DFT results

| Compound | Case | Theory | Remark | Result |
|---|---|---|---|---|
| SiH3 adsorbed on bare Si(100), with buckled dimers (p(2×2)) | coverage 0.85 per nm², reacted: split into SiH (on Si) and 2 × H (on Si), 2 Si-H bonds opened | r²SCAN+rVV10 | this method missed its lab check; other products may be lower | reactive adsorption energy relative to the gas-phase molecule (negative = exothermic) -3.65 eV |
| a-Si2N2O slab carrying 1.7 NH2, 3.4 OH and 3.4 NH per nm² of surface | etch step (*NH)(*O)SiF2 + HCl(g) → (*O)SiClF2···*NH2 (HCl adding across the Si-N back bond; once the site has reacted with 1 HF), reactant geometry at the Si center: r(Si-F) = 1.58, 1.60 Å, r(Si-O) = 1.62 Å, r(Si-N) = 1.68 Å, in-plane cell area 1.18 nm² | r²SCAN+rVV10 | one patch of a glass that a learned potential made; one site of one small amorphous model; other bonds change too; the saddle covers only a later part of the step; the surface is metastable, as it has a lower form | change in outward dipole moment per cell from the initial surface to the transition state -0.73 e Å; Hirshfeld atomic charge q(Si) of the reacting atom at the TS 0.54 e; Hirshfeld atomic charge q(N) of the reacting atom at the TS -0.31 e; Hirshfeld atomic charge q(Cl) of the reacting atom at the TS -0.38 e; Hirshfeld atomic charge q(H) of the reacting atom at the TS 0.09 e |